{"formula": "BrInPbSe2", "sg": "P21/m", "xc": "r²SCAN+rVV10 shifted to the HSE06 gap", "refractive index in the long-wavelength limit": 2.71, "high-frequency dielectric constant": 7.34, "589 nm refractive index": 3.05, "birefringence in the long-wavelength limit": 0.334, "birefringence at 589 nm": 0.542, "direct absorption edge (α = 1 μm⁻¹) [eV]": 2.50}
{"formula": "Al2CaTe4", "sg": "P4/nbm", "xc": "r²SCAN + SOC", "VB spin splitting [meV]": 0.00, "coefficient α of the SOC-induced valence-band spin splitting [eV Å]": 0.00, "conduction-band spin splitting Δ_c [meV]": 0.00, "coefficient α of the linear-in-k spin splitting in the conduction band [eV Å]": 0.00}
{"formula": "YPdZn", "sg": "Pnma", "xc": "DFT-r2SCAN", "average Bader volume of Y [Å³]": 15.7, "average Bader volume of Pd [Å³]": 25.1, "average Bader volume of Zn [Å³]": 17.4}
{"formula": "Y2RuSn2", "sg": "C2/m", "xc": "DFT-r2SCAN", "principal EFG component V_zz at the Ru site [×10²¹ V/m²]": 5.98, "Ru quadrupolar asymmetry parameter η_Q": 0.04, "magnitude of C_Q(Ru) [MHz]": 66.5, "highest zero-field quadrupole resonance frequency of the Ru nuclei [MHz]": 19.9}